Computed values

Calculations on interstitial chromium diffusion in m-hafnium oxide (path: the lowest for long-range travel along one line, charge +3) with r2SCAN (remark: a rival form or path lies close; not checked against measurements) yield a migration volume (positive if pressure raises the barrier) of 8.4 Å³.

Calculations on the decomposition CHNH₂* → CHNH* + H* over MnP-structured RhSi (011), Si termination, axes b < a < c with optB88-vdW//rev-vdW-DF2 (remark: the same calculation in rev-vdW-DF2 missed its lab check; the barrier may be too low, as DFT didn't follow the whole path) yield an energy barrier for the surface reaction from the adsorbed initial state of 0.78 eV.

Calculations on interstitial H (charge 0; as H on metal; nearest metals Zn at 1.7 Å, In at 2.7 Å, In at 2.7 Å, In at 2.8 Å and In at 3.0 Å) in amorphous oxide with a metal composition of In:Ga:Zn = 4:1:1 with r2SCAN (remark: not checked against measurements; a learned potential made the glass; this form is never the stable one in HSE06) yield a standard deviation of the full EPR spectrum due to In, Ga and H hyperfine splittings of 18.4 mT, an RMS field spread σ_B of the whole In, Ga and H EPR hyperfine pattern about its center of gravity (largest single-nucleus contribution excluded) of 10.5 mT and a spin participation ratio (as a fraction of a cell of about 170 atoms) of 0.028.

With rev-vdW-DF2, we obtain for dissociation of adsorbed cyclo[C(CHCH)CHCHCHCHCH] into cyclo[C(CHCH)CCHCHCHCH]* and H* on Ru(10-15) a transition-state C–H bond length for the bond being broken of 1.54 Å, a TS imaginary mode frequency with a frozen slab (absolute value) of 832 cm^-1, a q_ads(TS), net Bader charge of -0.99 e and a ZPVE correction to the forward barrier height of -0.17 eV.